- AlN (P63mc), ordered alloy with Be on 1 of 8 Al sites, wurtzite structure, neutral Al7BeN8 cell of symmetry P3m1, in shear on (10-10) along [-12-10], other stresses relaxed: DFT-r2SCAN length of the most stretched Be–N bond at 17.5% shear strain 2.007 angstrom, length of the most stretched Be–N bond at 21% shear strain 2.083 angstrom, length of the most stretched Be–N bond at 23.2% shear strain 2.153 angstrom, length of the most stretched Be–N bond at 24.5% shear strain 2.183 angstrom, length of the most stretched Be–N bond at 26.2% shear strain 2.245 angstrom, length of the most stretched Be–N bond at 28% shear strain 2.301 angstrom